DFT results

r²SCAN gives cesium octahydrotriborate (No. 42) a total magnetic moment per atom of 0.00 Bohr magnetons per atom.
r2SCAN+rVV10 predicts that BaAuAs (P63/mmc) has a formation energy from the elements of -1.08 eV atom⁻¹.
LDA gives LiPF6 (R-3) a TDDFT reflectance at 58.4 nm of 10.1 %, a TDDFT reflectance at 30.4 nm of 1.42 %, an attenuation length at a wavelength of 58.4 nm from time-dependent DFT of 6.8 nm, an attenuation length at a wavelength of 30.4 nm from time-dependent DFT of 13.8 nm and an attenuation length at λ = 30.4 nm normalized to its value at λ = 58.4 nm of 2.0.
r2SCAN+rVV10 predicts that Li2NiP2 (No. 63) has a formation energy from the elements of -0.48 eV atom⁻¹.
r2SCAN+U gives Cr2F3Li7O6 (No. 12) a maximum on-site magnetic moment of 1.67 μB, a magnetisation μ_0M of 0.00 T and an energy of the lowest non-ferromagnetic order relative to the ferromagnetic state of -8 meV per magnetic atom.
HSE06 gives BiBr2F6Ta (No. 5) a calculated band gap of 4.19 eV.
PBEsol+U+V gives zinc-blende CoO (F-43m) (element: Co) an average U value from linear response theory of 7.38 eV, a metal–ligand Hubbard ⟨V⟩ (LR) of 1.08 eV and a fraction of d character at the top of the valence band in PBEsol+U+V of 34 %.
r2SCAN+U gives SrNiF6 (R-3) (temperature: 300) a four-phonon (4ph) share of scattering among the phonons responsible for heat transport at room temperature from the Peierls–Boltzmann equation in r2SCAN of 23 % and a κ-weighted median phonon MFP (r2SCAN, BTE, 300 K) of 6.3 nm.
r²SCAN predicts that Li5Pt3Sb3 (No. 194) has a volumetric mass density of 8.42 g/cm^3, an energy relative to competing phases of 12 meV/atom, a cohesive energy of 3.67 eV atom⁻¹ and a density of states at the Fermi energy of 0.22 per eV per atom.
r²SCAN predicts that B8LuRh8Th (No. 115) has a formation energy from the elements of -0.62 eV atom⁻¹.
r²SCAN predicts that Pt2SeTe (No. 160) has a phonon contribution to the resistivity at room temperature along the best-conducting axis of 13.09 μΩ·cm, a maximum-to-minimum directional resistivity ratio of 2.35, an electrical resistivity due to phonon scattering at 77 K, calculated with Ziman's formula and the r2SCAN functional of 3.08 μΩ·cm, a phonon-limited temperature coefficient of resistivity α (r2SCAN, 300 K) of 0.35 % per K, a Drude relaxation time at room temperature (r2SCAN) of 9.7 fs and a ħω_p (r²SCAN) of 5.58 eV.
r2SCAN+rVV10 predicts that ThBr2Cl2 (C2/m) has an average volume per atom of 33.2 A^3/atom.